Crystal  Symmetry  System  expt.  Theory  Remark  Result
ScNi4P3  Pnma, no. 62  wavelength: 633, thickness: 10  -  DFT-r2SCAN  -  average 400–700 nm optical absorption per particle volume for a small spherical nanoparticle in water 16.9 μm² per μm³; average 700–1350 nm optical absorption per particle volume for a small spherical nanoparticle in water 5.6 μm² per μm³; ⟨ε2^inter⟩ (λ = 800–2500 nm) 37.2
K2Ga4O7  P-31m, no. 162  -  -  PBE0, of the electrons alone, at long wavelengths  -  birefringence 0.043; refr. index 1.819
Rb2Mn3Br8  R-3m, no. 166  -  -  r²SCAN+U+rVV10  -  calculated density 3.80 g/cm3; energy relative to competing phases 46 meV/atom
Sr2AsCl  R-3m, no. 166  -  -  DFT-HSE06  -  calculated band gap 2.00 eV
LiNiC3O6  P-31m, no. 162  -  -  the spin-polarised Bethe-Salpeter equation (on G0W0's levels from HSE06)  -  Edd (lowest exciton, BSE) 1.20 eV
Cu2CdGeTeS3  Cm, no. 8  -  -  DFT-r2SCAN  -  average volume per atom 21.8 Å³/atom
zinc-blende GeSi  F-43m  -  -  strained cells' levels (r²SCAN, without spin-orbit coupling)  -  conduction-band deformation potential 3.5 eV
Sr2O(SO4)  C2/m, no. 12  -  -  r²SCAN0  -  calculated direct gap Eg^dir 5.70 eV; calculated density 3.91 g/cm3; energy relative to competing phases 81 meV/atom
MgBe2Te3  Cmc2_1, no. 36  temperature: 900, carriers: electrons, doping: 19  -  DFT-r2SCAN  -  AMSET-calculated n-type mobility at 900 K along the axis with the second-highest mobility 19 cm²/Vs; fraction of electron scattering due to polar phonons in the pure crystal at 900 K 84 %; inverse electron lifetime due to polar phonons in the impurity-free crystal at 900 K 141.9 per ps; electron drift mobility μ computed using AMSET at a carrier density of 10¹⁹ cm⁻³ and 900 K 13 cm²/Vs; electron conductivity σn at 900 K (10¹⁹ electrons/cm³, AMSET) 21 S/cm; maximum n-type power factor along the best axis at 900 K (AMSET) 51.9 μW/(cm K²)
geikielite (MgTiO3)  -  -  thermal conductivity = 6.7 W/(m K) (ceramic, 298 K, 1.7% porosity)  Boltzmann equation in the hybrid HSE06  -  wave-like tunneling fraction of κL at 300 K from the Boltzmann transport equation with HSE06 5.21 %; κL anisotropy (max/min) at 300 K from the HSE06 phonon BTE 1.09; min. principal κL (300 K, BTE, HSE06) 10.48 W/(m·K); mean ratio of phonon linewidth to phonon frequency at 300 K from the Boltzmann equation with HSE06 force constants 1.92 %; average κL at 300 K (HSE06, BTE) 11.14 W/(m·K); HSE06 mean lattice thermal conductivity κ_lat at 300 K including boundary scattering in 20 nm grains 4.68 W/(m·K)
beta-Sr2SiO4  -  -  -  r²SCAN with the gap of HSE06, with independent particles  -  k_film(365 nm) 0.00; film refractive index at 365 nm 1.78
Mg3GaN  Pm-3m, no. 221  -  -  DFT-r2SCAN  without scattering by electrons; metallic, and in good metals electrons carry most of the heat; the lattice part leaves out scattering by electrons, so may be too high  electronic thermal conductivity from the Wiedemann–Franz law at 300 K 55.00 W/(m·K); κ_lat along the a axis at 300 K from the phonon Boltzmann equation in r2SCAN 7.96 W/(m·K); r2SCAN lattice thermal conductivity κL in the b direction at 300 K from the phonon Boltzmann equation 7.96 W/(m·K); lattice thermal conductivity along [001] at 300 K obtained by solving the BTE with r2SCAN force constants 7.96 W/(m·K); isotropic average of the lattice thermal conductivity tensor at 300 K without isotopic disorder (phonon Boltzmann equation, r2SCAN meta-GGA) 8.30 W/(m·K); r2SCAN Boltzmann-transport lattice thermal conductivity κl along the best-conducting direction at 300 K 7.96 W/(m·K)
Ba3Ge2N2  P21/m  -  -  r²SCAN+rVV10  -  total magnetic moment per atom 0.00 μ_B/atom
GeAs4S7  P-3m1, no. 164  -  -  HSE06+D3  -  average volume per atom 19.2 Å³/atom
SrLaBi  I4/mmm, no. 139  -  -  r²SCAN+rVV10  -  shear modulus μ 24 GPa; Young's modulus (Y) 60 GPa
MgHfO3  R3c, no. 161  -  -  r²SCAN+rVV10  -  average volume per atom 11.3 Å³/atom